Calculated properties

At the r²SCAN level, CmIrH6 (R-3m, no. 166) shows a NN Ir–H separation of 1.65 Å and a shortest Cm–H bond length of 2.50 Å.
According to r²SCAN+rVV10, Cs3Zr7BCl20 (R-3c, no. 167) has a cesium 5p occupation number per atom of 6.0, a DOS-weighted average of E − E_VBM over occupied Cs 5p states of -8.52 eV, a zirconium 4d occupation number per atom of 2.7, a boron 2p occupation number per atom of 2.5, a DOS-weighted average of E − E_VBM over occupied B 2p states of -1.98 eV and a chlorine 3p occupation number per atom of 5.4.
According to HSE, HgMn3Cl8 (R-3m) has a largest sphere-integrated Mn moment magnitude of 4.51 Bohr magnetons.
At the r²SCAN level, Mg3ZrPd12 (P4/mmm, no. 123) shows an imaginary dielectric function ε2 (interband only) at 3 eV of 11 and an imaginary dielectric function ε2 (interband only) at 5 eV of 5.7.
At the r²SCAN level, YPt7Sn2Ge2 (I4/mmm) shows an EFG Vzz (Y) of -3.97 ×10²¹ V/m², an EFG asymmetry parameter η at the Y site of 0.00, an EFG Vzz (Sn) of -1.10 ×10²¹ V/m², an EFG asymmetry parameter η at the Sn site of 0.00, an EFG Vzz (Ge) of -8.82 ×10²¹ V/m² and an EFG asymmetry parameter η at the Ge site of 0.00.
According to r²SCAN+rVV10, C4H8Li2O8 (P-1, no. 2) has an in-plane electron mass of 6.6 m0, an electron DOS mass mde of 5.9 m0, an electron effective density of states (Nc) at room temperature of 3.6e+20 cm^-3, an energy separation between the two lowest conduction bands of 0.23 eV, a hole effective mass mh* of 3.4 m0 and an effective mass of holes within the layers of 4.1 m0.
At the r²SCAN level, Ti6RhGa5 (Immm) shows an elastic tensor component C44 of 96.3 GPa, an elastic tensor component C55 of 69.7 GPa and an elastic tensor component C66 of 106 GPa.
At the r²SCAN level, Hf6MnAu2 (Pmc21, no. 26) shows a NN Hf–Mn separation of 2.52 Å and a NN Hf–Au separation of 2.87 Å.
At the r²SCAN level, MgNbRuRh (F-43m, no. 216) shows a L* value of 78, an a* (CIELAB colour) of -2, a CIELAB yellow-blue coordinate b* of -4 and a CIELAB chroma C* of 5.
At the r²SCAN level, Li2Ba2TeO6 (R-3m, no. 166) shows a barium 5p occupation number per atom of 5.9, a DOS-weighted average of E − E_VBM over occupied Ba 5p states of -10.73 eV, a tellurium 5s occupation number per atom of 0.7, a DOS-weighted average of E − E_VBM over occupied Te 5s states of -8.70 eV, a tellurium 5p occupation number per atom of 1.2 and a DOS-weighted average of E − E_VBM over occupied Te 5p states of -4.80 eV.
At the r²SCAN+rVV10 level, RbKThBr6 (P-31c, no. 163) shows a ΔE(VB1–VB2) of 0.00 eV.
At the r²SCAN level, K3Li2RuF9 (P-3m1, no. 164) shows a NN Li–F separation of 1.84 Å, a NN Ru–F separation of 1.92 Å and a NN K–F separation of 2.68 Å.
At the r²SCAN level, CrPt2Cu (P4/mmm, no. 123) shows a bulk modulus of 207 GPa.
At the r²SCAN level, SrMg4Ir (Pmma, no. 51) shows a N(EF) of 0.48 per eV per atom.
According to r²SCAN, La2Ni2SbAs (P-6m2) has an unscreened Drude plasma frequency ħω_p of 2.45 eV, a smallest principal Drude plasma energy ħω_p of 1.30 eV, a lowest volume plasmon energy Ep of 13.65 eV, a solar absorptance αs (opaque) of 55 %, a light transmittance τv of a 10 nm layer of 34 % and a spectral extent of optical hyperbolicity of 0.00 eV.
According to r²SCAN, MnAuSb (F-43m, no. 216) has a spectral reflectance R(λ) at 450 nm of 50 %, a spectral reflectance R(λ) at 550 nm of 48 %, a spectral reflectance R(λ) at 633 nm of 47 % and a spectral reflectance R(λ) at 650 nm of 47 %.
At the HSE level, FePdCl6 (C2/c, no. 15) shows a theoretical minimum vertical gap between the valence and conduction bands of 1.87 eV.
According to r²SCAN, LaAg2Al2 (P4/nmm, no. 129) has a modulus of rigidity of 34.1 GPa, a Young's modulus of 89.9 GPa, a Poisson coefficient of 0.32, a crystal density of 6.36 g/cm^3, a bulk modulus of 82.7 GPa and a universal anisotropy index A^U of 0.58.
At the r²SCAN+U level, Ca5Co2Sc2O12 (C2, no. 5) shows a largest sphere-integrated spin magnetisation of 1.02 Bohr magnetons, a mean spin splitting ⟨ΔEs⟩ of the filled bands (topmost 1 eV) of 0.021 eV, an average spin splitting in the lowest 1 eV of unoccupied states of 0.045 eV and an energy of the most stable non-altermagnetic spin configuration with respect to the most stable altermagnetic one of -0.2 meV per magnetic atom.
According to r²SCAN, V3Mn2 (P4/mmm, no. 123) has a vanadium 3d occupation number per atom of 3.9, an EF-referenced center of mass of the occupied V 3d partial DOS of -1.78 eV, a manganese 3d occupation number per atom of 5.8 and an EF-referenced center of mass of the occupied Mn 3d partial DOS of -2.40 eV.
According to r²SCAN, Pd9Au2Zn (P4/mmm, no. 123) has a ħω_p of 5.43 eV, an RMS Fermi velocity of 3.96 ×10⁵ m/s, a ρ·λ of 8.43 ×10⁻¹⁶ Ω m², a lowest free-carrier plasma energy of 5.04 eV, a maximum plasma frequency of 5.61 eV and a figure of merit ρλ along the optimal transport axis of 8.05 ×10⁻¹⁶ Ω m².
According to r²SCAN, Ag2CrTi2S6 (C2/m) has a magnetization M of 0.00 μB per atom.
At the HSE level, CsNaGa2Cl8 (R-3, no. 148) shows a theoretical band gap of 6.13 eV.
According to r²SCAN, La3Zn2In3 (Cmcm, no. 63) has a spectral reflectance R(λ) at 450 nm of 54 %, a spectral reflectance R(λ) at 550 nm of 55 %, a spectral reflectance R(λ) at 633 nm of 56 % and a spectral reflectance R(λ) at 650 nm of 56 %.
According to r²SCAN, AgZr3S6 (R-3, no. 148) has a ħω_p of 2.28 eV, an RMS Fermi velocity of 3.75 ×10⁵ m/s, a ρ·λ of 37.4 ×10⁻¹⁶ Ω m², a lowest free-carrier plasma energy of 1.06 eV, a maximum plasma frequency of 2.70 eV and a figure of merit ρλ along the optimal transport axis of 27.2 ×10⁻¹⁶ Ω m².
At the r²SCAN level, Sr2CePaO6 (P21/c, no. 14) shows a formation energy per atom of -3.58 eV atom⁻¹.
According to r²SCAN, Zr5Mn (Cmmm, no. 65) has a ⟨V_Bader⟩(Zr) of 20.8 Å³ and a ⟨V_Bader⟩(Mn) of 22.1 Å³.
At the r²SCAN+rVV10 level, Rb2SnTe2Se (P-1) shows a rubidium 4p occupation number per atom of 6.0, a DOS-weighted average of E − E_VBM over occupied Rb 4p states of -10.61 eV, a tin 5s occupation number per atom of 1.3, a DOS-weighted average of E − E_VBM over occupied Sn 5s states of -7.50 eV, a tin 5p occupation number per atom of 2.2 and a tellurium 5s occupation number per atom of 1.8.
At the r²SCAN+rVV10 level, Sb-121 Moessbauer spectrometry of CaAgSbTe3 (P21/m, no. 11) shows a Sb Mössbauer shift δ (w.r.t. InSb) of -6.98 mm/s, a nuclear quadrupole coupling constant of antimony of 2.79 mm/s, an EFG Vzz (Sb) of -6.37 ×10²¹ V/m² and an EFG asymmetry parameter η at the Sb site of 0.39.
According to r²SCAN, BaPd6In6 (Immm, no. 71) has a formation energy per atom of -0.55 eV atom⁻¹.
According to r²SCAN, Ti6NiZn5 (Immm) has a titanium 3d occupation number per atom of 3.2, an EF-referenced center of mass of the occupied Ti 3d partial DOS of -1.62 eV, a nickel 3d occupation number per atom of 8.7, an EF-referenced center of mass of the occupied Ni 3d partial DOS of -2.73 eV, a zinc 3d occupation number per atom of 9.9 and an EF-referenced center of mass of the occupied Zn 3d partial DOS of -7.43 eV.
At the r²SCAN level, Sc4Sb2AsSe (P2/m, no. 10) shows an arsenic 4s occupation number per atom of 1.6, an EF-referenced center of mass of the occupied As 4s partial DOS of -11.48 eV, an arsenic 4p occupation number per atom of 4.1, an EF-referenced center of mass of the occupied As 4p partial DOS of -3.30 eV, a selenium 4p occupation number per atom of 4.8 and an EF-referenced center of mass of the occupied Se 4p partial DOS of -4.89 eV.